Calculated properties

ScCoGe (Pnma) by r2SCAN meta-GGA -> maximum local magnetic moment 0.98 μ_B, magnetisation μ0M 0.00 T, abs(P(EF)) 0.00 %, energy change from FM to the most stable non-FM ordering -38 meV per magnetic atom